First-principles data

compound & system & functional & remark & ground-state intrinsic atomic orbital charge q$_{IAO}$ of C [e] \\
\hline
SiO$_{2}$ on (11-20) 4H-SiC & C atom (bonded to 3 C at 1.56 to 1.57 Å; 0.5 Å from the defect's centre; 2.7 Å into the 4H-SiC from the interface) at a Si vacancy (charge +1; spin moment 1 μB; 2.2 Å into the 4H-SiC from the interface) in a stack & HSE06 & one small model of the interface; includes a wider rearrangement of the stack; atoms move off their sites & -0.04 \\